Calculated properties

According to DFT (PBEsol), the (011) surface of Pt3Si (Pnma) has a vacuum work function of 5.44 eV.
At the r2SCAN meta-GGA level, orthorhombic barium digermanate (Cmce, no. 64) shows a hydrogenic donor ionization energy ED of 33.4 meV, an effective Bohr radius of a hydrogenic donor of 16.0 Å and a static dielectric constant for point-charge screening of 13.4.
At the r2SCAN+rVV10 level, orthorhombic ZrSBr (Pmmn, no. 59) shows a ΔHf of -1.76 eV per atom.
According to RPBE, a (110)-oriented orthorhombic Mn3Fe surface (Pmmm, no. 47) (remark: on (110), next to Mn, at a higher saddle than the lowest, with the bond at 1.16 Å) has a RPBE transition-state energy for N2 dissociation of 0.43 eV.
At the r2SCAN meta-GGA level, monoclinic SrMg9Ag3 (C2/m, no. 12) shows a mean atomic volume of 22.2 A^3/atom.
At the r2SCAN meta-GGA level, a (101)-oriented zircon-type tantalum orthoborate surface shows an electron affinity χ from a semilocal functional of 3.34 eV and a semilocal ionization energy of 7.38 eV.
At the r2SCAN+rVV10 level, BiCuPdS3 (P212121) shows a K0 of 67 GPa.
At the r2SCAN+rVV10 level, Ca3GaN3 (P63/m) shows a particle elongation (Gibbs–Wulff construction) of 1, an equilibrium crystal shape (ECS) flatness of 1.43, a percentage of total facet area from the dominant form in the equilibrium morphology of 35 %, an area-averaged γ of the equilibrium crystal shape (ECS) of 1.13 J/m², a ΔEf (5 nm particle) of -0.866 eV per atom and a Wulff shape sphericity Ψ of 0.90.
At the r2SCAN meta-GGA level, a (110)-oriented monoclinic Y15MnO16(O2)8 surface (Cm, no. 8) (remark: may be polar) shows an E_surf of 1.19 J/m².
At the r2SCAN meta-GGA level, a N_i center in orthorhombic Ta3W (Immm, no. 71) shows a lattice volume expansion due to a single nitrogen interstitial of 5.9 Å³ and a net cell magnetic moment change ΔM for one added N atom of 0.00 Bohr magnetons.
At the HSE06 hybrid DFT level, monoclinic Sr3ZrTi2O9 (C2/m, no. 12) shows a theoretical energy band gap of 3.58 eV.
According to r2SCAN meta-GGA, a (10-10)-oriented gallium mononitride surface has an E_surf of 1.87 J/m².